Computed values

r2SCAN + spin-orbit coupling + Boltzmann transport with a constant mean free path run on Nb₅B₆ [#65], structure optimized with r2SCAN, axes chosen so that b > c > a (remark: the same calculation in r2SCAN missed its lab check) finished: Hall carrier concentration n_H at 295 K (from the magnitude of the mean R_H) = 2.14 ×10²² cm⁻³, Hall mobility at 295 K normalized to a 1 nm mean free path = 2.29 cm²/(V s)
r2SCAN + spin-orbit coupling + Boltzmann transport with a constant mean free path run on Zr₅CSb₃ [#193], r2SCAN-relaxed structure (remark: the same calculation in r2SCAN missed its lab check) finished: Hall carrier concentration n_H at 295 K (from the magnitude of the mean R_H) = 0.746 ×10²² cm⁻³, Hall mobility at 295 K normalized to a 1 nm mean free path = 2.97 cm²/(V s)
r2SCAN + Boltzmann transport with a constant mean free path run on Mo₃CoB₃ [#63], r2SCAN-relaxed structure, a < b < c (remark: this method missed its lab check; the bands' parts of the mean Hall coefficient nearly cancel, so unequal scattering could change even its sign) finished: Hall carrier concentration n_H at 295 K (from the magnitude of the mean R_H) = 13.1 ×10²² cm⁻³, Hall mobility at 295 K normalized to a 1 nm mean free path = 0.306 cm²/(V s)
PBEsol + Boltzmann transport with a constant mean free path run on θ-CuAl₂, r2SCAN-relaxed structure (remark: the same calculation in r2SCAN missed its lab check) finished: Hall carrier concentration n_H at 295 K (from the magnitude of the mean R_H) = 10.3 ×10²² cm⁻³, Hall mobility at 295 K normalized to a 1 nm mean free path = 0.804 cm²/(V s)
HSE06 + Boltzmann transport with a constant mean free path run on Li₂AgSn [#225], r2SCAN-relaxed structure (remark: the same calculation in r2SCAN missed its lab check; the lattice has imaginary phonons at 295 K in one or more functionals) finished: Hall carrier concentration n_H at 295 K (from the magnitude of the mean R_H) = 7.45 ×10²² cm⁻³, Hall mobility at 295 K normalized to a 1 nm mean free path = 0.779 cm²/(V s)
PBEsol + Boltzmann transport with a constant mean free path run on rock-salt LuTe [Fm-3m], r2SCAN structure (remark: the same calculation in r2SCAN missed its lab check; without dispersion, so weakly bound layers or chains may lie too far apart; the lattice has imaginary phonons at 295 K in one or more functionals) finished: Hall carrier concentration n_H at 295 K (from the magnitude of the mean R_H) = 2.42 ×10²² cm⁻³, Hall mobility at 295 K normalized to a 1 nm mean free path = 2.25 cm²/(V s)
PBEsol + Boltzmann transport with a constant mean free path run on LuRh3B2 [P6/mmm], r2SCAN structure (remark: the same calculation in r2SCAN missed its lab check; may not be converged; so anisotropic that a polycrystal's value can lie far from the mean) finished: Hall carrier concentration n_H at 295 K (from the magnitude of the mean R_H) = 4.72 ×10²² cm⁻³, Hall mobility at 295 K normalized to a 1 nm mean free path = 1.05 cm²/(V s)
PBEsol + Boltzmann transport with a constant mean free path run on LaZn₂Al₂ [#139], r2SCAN-relaxed structure (remark: the same calculation in r2SCAN missed its lab check) finished: Hall carrier concentration n_H at 295 K (from the magnitude of the mean R_H) = 1.03 ×10²² cm⁻³, Hall mobility at 295 K normalized to a 1 nm mean free path = 3.46 cm²/(V s)
LAK + Boltzmann transport with a constant mean free path run on NiSi₂P₃ [#44], structure optimized with r2SCAN, axes chosen so that b > c > a (remark: the same calculation in r2SCAN missed its lab check; so anisotropic that a polycrystal's value can lie far from the mean) finished: Hall carrier concentration n_H at 295 K (from the magnitude of the mean R_H) = 0.267 ×10²² cm⁻³, Hall mobility at 295 K normalized to a 1 nm mean free path = 6.24 cm²/(V s)
r2SCAN + spin-orbit coupling + Boltzmann transport with a constant mean free path run on NbRhP [#62], r2SCAN cell and atomic positions, with c > a > b (remark: the same calculation in r2SCAN missed its lab check) finished: Hall carrier concentration n_H at 295 K (from the magnitude of the mean R_H) = 2.27 ×10²² cm⁻³, Hall mobility at 295 K normalized to a 1 nm mean free path = 1.64 cm²/(V s)
r2SCAN + Boltzmann transport with a constant mean free path run on ScNi₄Sn [#216], r2SCAN-relaxed structure (remark: this method missed its lab check; the bands' parts of the mean Hall coefficient nearly cancel, so unequal scattering could change even its sign) finished: Hall carrier concentration n_H at 295 K (from the magnitude of the mean R_H) = 10.9 ×10²² cm⁻³, Hall mobility at 295 K normalized to a 1 nm mean free path = 0.383 cm²/(V s)
r2SCAN + Boltzmann transport with a constant mean free path run on orthorhombic BaNi₂P₄, r2SCAN-relaxed structure, a < b < c (remark: this method missed its lab check) finished: Hall carrier concentration n_H at 295 K (from the magnitude of the mean R_H) = 1.43 ×10²² cm⁻³, Hall mobility at 295 K normalized to a 1 nm mean free path = 1.91 cm²/(V s)
LAK + Boltzmann transport with a constant mean free path run on ScHCl [R-3m], r2SCAN structure (remark: the same calculation in r2SCAN missed its lab check; without dispersion, so weakly bound layers or chains may lie too far apart; so anisotropic that a polycrystal's value can lie far from the mean; numerically unsure, as it hardly conducts in one direction) finished: Hall carrier concentration n_H at 295 K (from the magnitude of the mean R_H) = 0.0770 ×10²² cm⁻³
HSE06 + Boltzmann transport with a constant mean free path run on Li₃Pb [#225], r2SCAN-relaxed structure (remark: the same calculation in r2SCAN missed its lab check) finished: Hall carrier concentration n_H at 295 K (from the magnitude of the mean R_H) = 2.53 ×10²² cm⁻³, Hall mobility at 295 K normalized to a 1 nm mean free path = 1.93 cm²/(V s)
r2SCAN + Boltzmann transport with a constant mean free path run on TlBi2 [P6/mmm], r2SCAN structure (remark: this method missed its lab check; without dispersion, so weakly bound layers or chains may lie too far apart; the lattice has imaginary phonons at 295 K in one or more functionals) finished: Hall carrier concentration n_H at 295 K (from the magnitude of the mean R_H) = 3.02 ×10²² cm⁻³, Hall mobility at 295 K normalized to a 1 nm mean free path = 1.96 cm²/(V s)
PBEsol + Boltzmann transport with a constant mean free path run on SrCu₄As₂ [#166], r2SCAN-relaxed structure (remark: the same calculation in r2SCAN missed its lab check) finished: Hall carrier concentration n_H at 295 K (from the magnitude of the mean R_H) = 4.78 ×10²² cm⁻³, Hall mobility at 295 K normalized to a 1 nm mean free path = 0.502 cm²/(V s)
PBEsol + Boltzmann transport with a constant mean free path run on MoSi2-type Au₂Al, r2SCAN-relaxed structure (remark: the same calculation in r2SCAN missed its lab check; the lattice has imaginary phonons at 295 K in one or more functionals) finished: Hall carrier concentration n_H at 295 K (from the magnitude of the mean R_H) = 3.62 ×10²² cm⁻³, Hall mobility at 295 K normalized to a 1 nm mean free path = 1.56 cm²/(V s)
r2SCAN + Boltzmann transport with a constant mean free path run on Pt5Se4 [P21/c], r2SCAN structure, axes b < a < c (remark: this method missed its lab check; the bands' parts of the mean Hall coefficient nearly cancel, so unequal scattering could change even its sign) finished: Hall carrier concentration n_H at 295 K (from the magnitude of the mean R_H) = 2.34 ×10²² cm⁻³, Hall mobility at 295 K normalized to a 1 nm mean free path = 1.12 cm²/(V s)
PBEsol + Boltzmann transport with a constant mean free path run on rock-salt SnSb [#225], r2SCAN-relaxed structure (remark: the same calculation in r2SCAN missed its lab check; without dispersion, so weakly bound layers or chains may lie too far apart) finished: Hall carrier concentration n_H at 295 K (from the magnitude of the mean R_H) = 24.6 ×10²² cm⁻³, Hall mobility at 295 K normalized to a 1 nm mean free path = 0.284 cm²/(V s)
r2SCAN + Boltzmann transport with a constant mean free path run on ScRuSi [#62], r2SCAN cell and atomic positions, with c > a > b (remark: this method missed its lab check; so anisotropic that a polycrystal's value can lie far from the mean) finished: Hall carrier concentration n_H at 295 K (from the magnitude of the mean R_H) = 1.58 ×10²² cm⁻³, Hall mobility at 295 K normalized to a 1 nm mean free path = 2.91 cm²/(V s)
HSE06 + Boltzmann transport with a constant mean free path run on BaRh₃Pb₆ [#63], r2SCAN-relaxed structure, c < a < b (remark: the same calculation in r2SCAN missed its lab check; the mean Hall coefficient's sign depends on the scattering that is assumed; so anisotropic that a polycrystal's value can lie far from the mean) finished: Hall carrier concentration n_H at 295 K (from the magnitude of the mean R_H) = 1.92 ×10²² cm⁻³, Hall mobility at 295 K normalized to a 1 nm mean free path = 1.25 cm²/(V s)
LAK + Boltzmann transport with a constant mean free path run on LuZn2 [Imma], r2SCAN structure, axes a < b < c (remark: the same calculation in r2SCAN missed its lab check) finished: Hall carrier concentration n_H at 295 K (from the magnitude of the mean R_H) = 5.35 ×10²² cm⁻³, Hall mobility at 295 K normalized to a 1 nm mean free path = 0.827 cm²/(V s)
LAK + Boltzmann transport with a constant mean free path run on CaRhSn₂ [#63], structure optimized with r2SCAN, axes chosen so that b > c > a (remark: the same calculation in r2SCAN missed its lab check) finished: Hall carrier concentration n_H at 295 K (from the magnitude of the mean R_H) = 1.98 ×10²² cm⁻³, Hall mobility at 295 K normalized to a 1 nm mean free path = 1.59 cm²/(V s)
r2SCAN + Boltzmann transport with a constant mean free path run on Nb3Te [Pm-3n], r2SCAN structure (remark: this method missed its lab check) finished: Hall carrier concentration n_H at 295 K (from the magnitude of the mean R_H) = 2.13 ×10²² cm⁻³, Hall mobility at 295 K normalized to a 1 nm mean free path = 2.27 cm²/(V s)